First-principles data

Compound	Symmetry	Theory	Result
Ti2VCl6	C2/m	r²SCAN+U+rVV10	mean Bader basin volume (Ti) 11.6 Å³; mean Bader basin volume (V) 11.3 Å³; mean Bader basin volume (Cl) 27.9 Å³
BiSnS2Cl	C2/m, no. 12	r²SCAN+rVV10	mean Bader basin volume (Bi) 23.5 Å³; mean Bader basin volume (Sn) 21.8 Å³; mean Bader basin volume (S) 27.9 Å³; mean Bader basin volume (Cl) 31.6 Å³
VCu4ZnAl2	P4/mmm, no. 123	r2SCAN	mean Bader basin volume (V) 11.1 Å³; mean Bader basin volume (Cu) 15.6 Å³; mean Bader basin volume (Zn) 12.4 Å³; mean Bader basin volume (Al) 8.5 Å³
Na2Ba6Mn2Ta2O17	P-3m1, no. 164	r²SCAN+U	mean Bader basin volume (Na) 7.3 Å³; mean Bader basin volume (Ba) 23.3 Å³; mean Bader basin volume (Mn) 7.6 Å³; mean Bader basin volume (Ta) 8.9 Å³; mean Bader basin volume (O) 14.7 Å³
MgCdO2	I-42d	r2SCAN	mean Bader basin volume (Mg) 5.1 Å³; mean Bader basin volume (Cd) 17.2 Å³; mean Bader basin volume (O) 16.5 Å³
Mg2Pd3Au2	C2/m, no. 12	r2SCAN	mean Bader basin volume (Mg) 5.5 Å³; mean Bader basin volume (Pd) 18.7 Å³; mean Bader basin volume (Au) 22.7 Å³
BaNiGa	C2/m	r²SCAN+rVV10	mean Bader basin volume (Ba) 36.4 Å³; mean Bader basin volume (Ni) 16.1 Å³; mean Bader basin volume (Ga) 27.0 Å³
BaAgAu2Ga	I-4m2, no. 119	r2SCAN	mean Bader basin volume (Ba) 26.1 Å³; mean Bader basin volume (Ag) 20.8 Å³; mean Bader basin volume (Au) 26.9 Å³; mean Bader basin volume (Ga) 18.6 Å³
CdNpVO6	C2/c	r²SCAN+U	mean Bader basin volume (Cd) 14.8 Å³; mean Bader basin volume (Np) 16.8 Å³; mean Bader basin volume (V) 7.4 Å³; mean Bader basin volume (O) 14.9 Å³
ordered SnTe0.25Se0.75	Pm, no. 6	r²SCAN+rVV10	mean Bader basin volume (Sn) 25.0 Å³; mean Bader basin volume (Te) 35.6 Å³; mean Bader basin volume (Se) 30.9 Å³
FeRh2Se4	Cm, no. 8	r2SCAN	mean Bader basin volume (Fe) 11.0 Å³; mean Bader basin volume (Rh) 15.4 Å³; mean Bader basin volume (Se) 21.6 Å³
Ho(NO3)3	P21/c, no. 14	r²SCAN+rVV10	mean Bader basin volume (Ho) 12.3 Å³; mean Bader basin volume (N) 5.7 Å³; mean Bader basin volume (O) 14.0 Å³
Hf2Cr3Fe	C2/m, no. 12	r2SCAN	mean Bader basin volume (Hf) 14.9 Å³; mean Bader basin volume (Cr) 14.9 Å³; mean Bader basin volume (Fe) 16.4 Å³
NaAgGeF6	P-31c, no. 163	r2SCAN	mean Bader basin volume (Na) 8.3 Å³; mean Bader basin volume (Ag) 20.9 Å³; mean Bader basin volume (Ge) 5.5 Å³; mean Bader basin volume (F) 15.1 Å³
cesium hexabromotungstate(IV)	Fm-3m, no. 225	r²SCAN+U+rVV10	mean Bader basin volume (Cs) 36.5 Å³; mean Bader basin volume (W) 14.4 Å³; mean Bader basin volume (Br) 36.1 Å³
FeB-type YbCu	-	r2SCAN	mean Bader basin volume (Yb) 19.0 Å³; mean Bader basin volume (Cu) 24.0 Å³
YAl	Cmcm, no. 63	r2SCAN	mean Bader basin volume (Y) 18.6 Å³; mean Bader basin volume (Al) 28.5 Å³
VSb2	C2/m	r2SCAN	mean Bader basin volume (V) 11.8 Å³; mean Bader basin volume (Sb) 25.6 Å³
Zr3Pt3ZnIn2	Amm2, no. 38	r2SCAN	mean Bader basin volume (Zr) 14.2 Å³; mean Bader basin volume (Pt) 24.9 Å³; mean Bader basin volume (Zn) 14.0 Å³; mean Bader basin volume (In) 19.1 Å³
Ti5MnRu6	Immm, no. 71	r2SCAN	mean Bader basin volume (Ti) 9.1 Å³; mean Bader basin volume (Mn) 11.0 Å³; mean Bader basin volume (Ru) 19.2 Å³
ScFe3B4	Cmcm, no. 63	r2SCAN	mean Bader basin volume (Sc) 9.1 Å³; mean Bader basin volume (Fe) 10.1 Å³; mean Bader basin volume (B) 8.0 Å³
ScFeRhIr	F-43m, no. 216	r2SCAN	mean Bader basin volume (Sc) 9.1 Å³; mean Bader basin volume (Fe) 11.1 Å³; mean Bader basin volume (Rh) 18.2 Å³; mean Bader basin volume (Ir) 21.5 Å³
ZrRhIr2	P4/mmm, no. 123	r2SCAN	mean Bader basin volume (Zr) 11.1 Å³; mean Bader basin volume (Rh) 15.2 Å³; mean Bader basin volume (Ir) 17.6 Å³
BaAg2GeSe2S2	C2, no. 5	r²SCAN+rVV10	mean Bader basin volume (Ag) 21.7 Å³; mean Bader basin volume (Ba) 26.6 Å³; mean Bader basin volume (Ge) 13.7 Å³; mean Bader basin volume (Se) 30.4 Å³; mean Bader basin volume (S) 27.0 Å³
PbYbCuSe3	Pnma, no. 62	r2SCAN	mean Bader basin volume (Pb) 24.9 Å³; mean Bader basin volume (Yb) 15.2 Å³; mean Bader basin volume (Cu) 14.0 Å³; mean Bader basin volume (Se) 30.4 Å³
Sr6N3H2Br	P-3m1, no. 164	r2SCAN	mean Bader basin volume (Sr) 19.9 Å³; mean Bader basin volume (N) 22.2 Å³; mean Bader basin volume (H) 17.5 Å³; mean Bader basin volume (Br) 35.3 Å³
MnPd3Au	C2/c	r2SCAN	mean Bader basin volume (Mn) 11.0 Å³; mean Bader basin volume (Pd) 16.0 Å³; mean Bader basin volume (Au) 18.1 Å³
Ba2Mg6Zn	C2/m, no. 12	r2SCAN	mean Bader basin volume (Ba) 32.6 Å³; mean Bader basin volume (Mg) 26.3 Å³; mean Bader basin volume (Zn) 42.8 Å³
Ti2Zn3In3	Pmmm	r2SCAN	mean Bader basin volume (Ti) 12.3 Å³; mean Bader basin volume (Zn) 17.0 Å³; mean Bader basin volume (In) 21.5 Å³
Cu9Se8	R3m	r2SCAN	mean Bader basin volume (Cu) 14.0 Å³; mean Bader basin volume (Se) 25.8 Å³
Na2UMoO6	P21/c, no. 14	r²SCAN+U	mean Bader basin volume (Na) 8.2 Å³; mean Bader basin volume (U) 14.2 Å³; mean Bader basin volume (Mo) 10.6 Å³; mean Bader basin volume (O) 14.2 Å³
Rb3Ag2CaBr9	P-3m1, no. 164	r²SCAN+rVV10	mean Bader basin volume (Rb) 31.0 Å³; mean Bader basin volume (Ag) 16.7 Å³; mean Bader basin volume (Ca) 12.9 Å³; mean Bader basin volume (Br) 38.0 Å³